Calculated properties

Si vacancy near the SiO2/4H-SiC(1-100) interface, 1.0 Å into the 4H-SiC from interface 1, at a site bonded to 3 C + 1 O | hybrid DFT (HSE06) (remark: one site in one model; its rebonding leaves an atom further out short of a bond; this method missed its lab check) | Fermi contact term of the C-13 hyperfine interaction on the highest-spin-density atom, charge state -3 45.0 MHz
near-interface carbon interstitial in Al2O3/4H-SiC(0001), 0.6 Å into the amorphous Al2O3 from interface 2, the C face, (000-1), of 4H-SiC against Al2O3, bonded to 1 C + 1 O at charge +2, bonded to 1 Al + 1 C + 1 O at charge -4 | hybrid DFT (HSE06) (remark: one site in one model; this method missed its lab check) | Fermi contact term of the C-13 hyperfine interaction on the highest-spin-density atom, charge state -3 99.0 MHz
C on O's site with added H near the interface of amorphous Al2O3 on bixbyite In2O3(001), 6.2 Å into the bixbyite In2O3 from interface 1 | hybrid DFT (HSE06) (remark: one site in one model; this method missed its lab check) | Fermi contact term of the C-13 hyperfine interaction on the highest-spin-density atom, charge state +2 54.6 MHz
C on O's site with added H near the interface of amorphous SiO2 on amorphous InGaZnO4, 1.2 Å into the amorphous SiO2 from interface 1 | hybrid DFT (HSE06) (remark: one site in one model; its depth differs with its charge; this method missed its lab check) | Fermi contact term of the C-13 hyperfine interaction on the highest-spin-density atom, charge state +2 74.5 MHz